| Crystal | Space group | System | Functional | Remark | Result |
|---|---|---|---|---|---|
| BaFe2Ge2 | I4/mmm | - | r2SCAN meta-GGA | - | magnetic moment 0.00 Bohr magnetons per atom |
| CaGa2AlON3 | P3m1 | temperature: 300 | Boltzmann equation in PET-MAD, on a structure that the potential relaxed and DFT didn't | - | wave-like tunneling fraction of κ_L at 300 K from the Boltzmann transport equation with a machine learning potential 0.00 %; MLIP-BTE ratio of four-phonon to total scattering for heat-conducting modes at T = 300 K 3.0 %; phonon mean free path at which the normalized cumulative κ_L reaches 0.5 (BTE with an MLFF, T = 300 K) 74.0 nm; MLIP lattice thermal conductivity in the a direction at 300 K from the phonon BTE 54.05 W m⁻¹ K⁻¹; lattice thermal conductivity along the b axis at 300 K from the Boltzmann transport equation with a machine-learning potential 54.05 W m⁻¹ K⁻¹; κ_L,c(300 K) from MLIP + phonon BTE 26.46 W m⁻¹ K⁻¹ |
| Cu2Ta3NbO11 | P21 | - | r2SCAN+U | - | average volume per atom 12.3 Å3/atom |
| Nb8Zr | P-31m | - | r2SCAN meta-GGA | - | theoretical density 8.32 g/cm3; E_compound − E_competing phases 37 meV per atom; E_coh 6.31 eV atom⁻¹; N(E_F) 1.35 per eV per atom |
| Pt2AgCd | I4/mmm | (111) surface | r2SCAN meta-GGA | - | surface energy per unit area 1.32 J/m2 |
| In5Pb2Te2 | P4/nmm | (001) surface | r2SCAN+rVV10 | - | work function Φ 3.88 eV |
| FPbSSbSe | C2/m | - | HSE06+D3 | - | ε_∞ 8.55; lowest zone-center optical phonon frequency 31 1/cm; frequency of the highest optical mode at the Γ point (LO–TO splitting included) 355 1/cm; Δn (in-plane) 0.764 |
| NaSbSe2 | P3_112 | carriers: both | HSE06 hybrid DFT | - | min[E_CB2(k) − E_CB1(k)] for k near the CBM (HSE06, up to 5 eV) 0.03 eV; smallest principal hole effective mass (HSE06) 1.02 m_e; HSE06-calculated hole mass m_h along the highest-mass direction 2.21 m_e; assured hole density-of-states effective mass (HSE06) 2.45 m_e; p-type Fermi surface complexity factor calculated with the HSE06 hybrid functional 3.2; assured valence-band Fermi surface complexity factor N_v*K* from HSE06 1.5 |
| PbS2Sn | P2_1/c | temperature: 600, bands: hse06, carriers: electrons, doping: 19 | AMSET without the carriers' screening of phonons (r2SCAN's bands fitted to HSE06's, with spin-orbit coupling) | - | electron mobility at 600 K (AMSET) 32 cm²/(V s); AMSET electron mobility along the second-best axis at 600 K 30 cm²/(V s); Fröhlich scattering fraction for electrons in the impurity-free crystal at 600 K 98 %; 1/τ_POP (electrons, pure crystal, 600 K) 130.8 per ps; μ_e (n = 10¹⁹ cm⁻³, 600 K, AMSET) 30 cm²/(V s); n-type electrical conductivity from AMSET at a carrier density of 10¹⁹ cm⁻³ and T = 600 K 48 S/cm |
| MnP5Si3 | P1 | - | HSE06 hybrid DFT | - | calculated E_g 1.65 eV |
| I2InRb | Pnma | - | HSE06+D3 | - | average volume per atom 41.8 Å3/atom |
| BiHf2O7Pr | Ima2 | - | r2SCAN meta-GGA | - | theoretical density 8.66 g/cm3; E_compound − E_competing phases 3 meV per atom |
| rocksalt TeYb | - | - | r2SCAN+rVV10 | - | G 33 GPa; modulus of elasticity 79 GPa |
| F6MoTl3 | R-3 | - | r2SCAN+U | - | compression modulus 31 GPa |
| Al2Co4MnSc | P4/mmm | - | r2SCAN meta-GGA | - | ferromagnetic stabilization energy relative to the lowest competing magnetic order -15 meV per magnetic atom |
| N2NbZr4 | I4/mmm | - | DFT (PBEsol) | - | G 69 GPa; modulus of elasticity 181 GPa |
| K2Ge2TaNbO10 | P-1 | - | GW (G0W0@r2SCAN) | - | calculated E_g 5.32 eV |
| N32TiZn16Zr15 | Pm | - | r2SCAN meta-GGA | - | G 45 GPa; modulus of elasticity 124 GPa |
| FeGe2Mn3 | Ibam | - | r2SCAN meta-GGA | - | width of the energy window where the principal components of Re ε differ in sign 0.00 eV; metric chroma (C*) 5; lightness in CIE L*a*b* colour space 79; a* value 2; yellowness (b*) 4; smallest principal value of ħω_p 1.31 eV |
| PtW | Pmma | - | r2SCAN, intrinsic part, bands filled at 300 K | - | r2SCAN SHC 90 ħ/e S/cm; SHC for spin along the spin-current direction (r2SCAN) 111 ħ/e S/cm |
| CuNb2 | P4/nmm | - | r2SCAN meta-GGA | - | formation energy 0.05 eV atom⁻¹ |
| Cs3Hf2NaO6 | Ima2 | - | r2SCAN meta-GGA | - | average volume per atom 20.8 Å3/atom |
| Al5Ge3 | Cmcm | - | r2SCAN meta-GGA | - | G 33 GPa; modulus of elasticity 86 GPa |
| BaNb5O14Ta3 | Pmc2_1 | - | r2SCAN meta-GGA | - | average volume per atom 12.5 Å3/atom |
| Cu3Mg2O6Sb | R-3c | - | r2SCAN+rVV10 | - | G 55 GPa; modulus of elasticity 144 GPa |
| pyrite-type MgTe2 | Pa-3 | - | r2SCAN+rVV10 | - | G 26 GPa; modulus of elasticity 66 GPa |
| BiRhSe(100) surface | P2_13 | - | r2SCAN+rVV10 | - | valence band maximum below the vacuum level 4.74 eV |
| Pd5Ti3 | P4/mmm | - | r2SCAN meta-GGA | - | formation energy -0.63 eV atom⁻¹ |
| As4Ga2SnZn(101) surface | I-4 | - | r2SCAN meta-GGA | - | surface energy per unit area 0.81 J/m2 |
| C2N4Si5(11-22) surface | P6_3cm | - | r2SCAN meta-GGA | may be polar | surface energy per unit area 3.32 J/m2 |
| orthorhombic GeSr2 | - | - | r2SCAN's bands fitted to HSE06's (with spin-orbit coupling) | - | E_g used (HSE06+SOC) 0.83 eV |
| Nd2AlTiO5N | P21/m | - | r2SCAN+rVV10 | - | compression modulus 211 GPa |